Compound & Space group & Theory & Average volume per atom [Å³/atom] \\
\hline
RhIn$_{2}$Sn & P4$_{2}$/mnm & r²SCAN+rVV10 & 22.2 \\